{"formula": "InGa3NP2As", "sg": "Pmm2", "xc": "DFT (PBEsol)", "ΔHf [eV per atom]": -0.27}
{"formula": "RbIrSe2", "sg": "R3m", "xc": "DFT (PBEsol)", "ΔHf [eV per atom]": -0.61}
{"formula": "Nb3CN2", "sg": "#38", "xc": "r2SCAN meta-GGA", "ΔHf [eV per atom]": -1.01}
{"formula": "Au5Ge", "sg": "#12", "xc": "WC", "remark": "doubtful: it includes the strain energy of another functional's geometry", "ΔHf [eV per atom]": 0.03}
{"formula": "lithium aluminum selenide", "sg": "#115", "xc": "rVV10", "ΔHf [eV per atom]": -0.94}
{"formula": "AgInSn", "sg": "R-3m", "xc": "HSE06 hybrid DFT", "remark": "doubtful: it includes the strain energy of another functional's geometry", "ΔHf [eV per atom]": 0.10}
{"formula": "TlGa3Al2P6", "sg": "#156", "xc": "rSCAN", "remark": "doubtful: the cell isn't fully relaxed", "ΔHf [eV per atom]": -0.45}
{"formula": "KZrF5", "sg": "#71", "xc": "r2SCAN+D3(BJ)-ATM", "ΔHf [eV per atom]": -3.77}
{"formula": "PtNiGe", "sg": "P4/nmm", "xc": "HSE06 hybrid DFT", "ΔHf [eV per atom]": -0.51}
{"formula": "VMo3N4", "sg": "#187", "xc": "HSE06 hybrid DFT", "remark": "doubtful: it includes the strain energy of another functional's geometry", "ΔHf [eV per atom]": -0.61}
{"formula": "AgRhCo4Al6", "sg": "#139", "xc": "PET-OMat-S (machine-learned potential)", "ΔHf [eV per atom]": -0.56}
{"formula": "RhPt4Au4", "sg": "I4/mmm", "xc": "DFT (PBEsol)", "ΔHf [eV per atom]": 0.09}